W2MoO9 (Cmmm), +3.6% equibiaxial strain in (001); DFT-PBEsol (remark: doubtful); E_strained − E_unstrained 50.70 meV per atom
GeBiSbTe4 (R3m), +2% biaxial strain in the (0001) plane; DFT-HSE06 (remark: doubtful: the step to a band edge, which was taken from another method's bands, may not hold here); theoretical VBM–CBM gap 0.2 eV; vs lab value: unstrained GeBiSbTe4 (trigonal, R-3m): band gap 0.2 eV
Fe3CoPtNi (P3m1), -2.25% biaxial strain in the (0001) plane; DFT (LDA); atomic volume 11 A^3/atom
TiSnS4 (P-3m1), +1.6% biaxial strain in the (0001) plane; PBE+D3(BJ); atomic volume 21 A^3/atom